DFT results

## GaN: GaN with 1 In, 2 N and 1 Si added, and 2 Ga removed, in charge state +1, structure 496e34
PBEsol results
ΔE vs. initial structure: -0.29 eV

## Si: the Si(001) surface with 3 Al and 1 O added, structure 6b50e9
PBEsol results
ΔE vs. initial structure: -0.96 eV

## AlN: AlN with 1 Sc and 2 H added, and 1 Al removed, in charge state +2, structure ce5af5
PBEsol results
ΔE vs. initial structure: 0.18 eV

## HfO2: monoclinic HfO2 with 1 C and 2 N added, and 2 O removed, structure 1e8207
PBEsol results
ΔE vs. initial structure: -3.34 eV

## SiO2: α-quartz with 1 C, 1 Na and 1 O added, in charge state +1, structure 92a6f6
PBEsol results
ΔE vs. initial structure: 0.37 eV

## WS2: monolayer WS2 with 1 Au, 1 P and 1 W added, and 2 S removed, structure 80aef3
PBEsol results
ΔE vs. initial structure: 0.42 eV

## InP: InP with 2 C and 2 O added, and 1 In and 1 P removed, in charge state −2, structure 098eca
PBEsol results
ΔE vs. initial structure: -2.62 eV

## Ru: the Ru(0001) surface with 3 N and 3 H added, and 1 Ru removed, structure bd7e02
PBEsol results
ΔE vs. initial structure: -0.09 eV

## SiC: 4H-SiC with 2 N and 1 Si added, structure 1e1d64
PBEsol results
ΔE vs. initial structure: -4.84 eV

## Ge: germanium with 4 O and 1 Sn added, and 1 Ge removed, structure 14b71f
PBEsol results
ΔE vs. initial structure: -1.75 eV

## Cu: the Cu(100) surface with 1 Cu and 2 Si added, structure 9b3afb
PBEsol results
ΔE vs. initial structure: -0.28 eV

## ZrO2: monoclinic ZrO2 with 1 C, 1 N and 1 H added, and 1 O removed, structure 023b4e
PBEsol results
ΔE vs. initial structure: -0.83 eV

## InAs: the InAs(110) surface with 1 O and 2 S added, structure 3218a6
PBEsol results
ΔE vs. initial structure: -0.01 eV

## InSe: monolayer InSe with 3 S added and 1 Se removed, structure 364dbe
PBEsol results
ΔE vs. initial structure: -1.93 eV

## In2O3: In2O3 with 1 Ga, 1 O and 1 H added, and 1 In removed, in charge state +1, structure b086c6
PBEsol results
ΔE vs. initial structure: 0.15 eV

## Al2O3: the α-Al2O3(0001) surface with 2 Cl and 2 H added, and 1 O removed, structure ad2fba
PBEsol results
ΔE vs. initial structure: -0.44 eV